First-principles data

We ran DFT-PBEsol on MgPb<sub>4</sub>Se<sub>4</sub>S (No. 79) and found that its CBM effective mass is 0.20 m0. We ran DFT (r2SCAN) on Hf<sub>Zr</sub> in Al<sub>3</sub>Zn<sub>3</sub>Zr<sub>2</sub> (No. 47) (1 in 8) and found that its lattice parameter a is 4.047 Å, its cell parameter along the b axis is 4.070 Å, its c-axis lattice parameter is 8.047 Å, its mean dopant-site bond length (CN = 12) is 2.853 Å and its atomic volume change ΔΩ/Ω<sub>0</sub> is -0.292 %. When a freestanding sheet of Mg<sub>2</sub>SeI<sub>2</sub> (No. 166) (1 layer) is calculated with optB88-vdW, the conduction band minimum below the vacuum level is 3.5 eV. We ran r²SCAN+D3(BJ)-ATM+SOC on neutral V<sub>Pd</sub> (site 5 of 5) in In<sub>3</sub>Pd<sub>12</sub>Pt (No. 123) (32-atom cell) and found that its near-Fermi-level density of states (DOS, window half-width ≈ 0.4 eV) is 0.832 states/eV per atom. Experimentally, Zr2Si (I4/mcm) has a formation enthalpy of -210 kJ/mol (298 K). We ran DFT-PBEsol on dizirconium silicide (No. 139) and found that its formation energy is -0.8 eV atom⁻¹. We ran DFT (LDA) on Zr<sub>2</sub>HfS<sub>6</sub> (No. 162) (remark: doubtful) and found that its CBM effective mass is 0.59 m0. When the (11-20) facet of AlZnCuCa (No. 160) (8.5 Å film) is calculated with PET-OMAD-S (machine-learned potential), the E<sub>surf</sub> is 1.1 J/m². When the (001) facet of Nb<sub>2</sub>Ta (No. 139) (19.7 Å film) is calculated with DFT (LDA), the workfunction is 3.9 eV. We ran DFT (r2SCAN) on RbGeVCl<sub>6</sub> (No. 149) and found that its maximum spin magnetic moment on a single atom is 2.082 μ_B. We ran DFT (r2SCAN) on a film, in (100) orientation, of AlZnCa (about 9 Å thick (on the ordered crystal's own axes), with Ga for the outermost Al) and found that its workfunction is 3.7 eV. When W substituting for Ti (site 1 of 3) in HfTi3C2As2 (P3m1) (1 in 12) is calculated with BLYP (remark: doubtful: it includes the strain energy of another functional's geometry), the energy of substitution is 1.3 eV. When C<sub>Al</sub> in Al<sub>2</sub>Ru (No. 70) (1 in 32) is calculated with hybrid DFT (HSE06), the energy of substitution is 5.0 eV.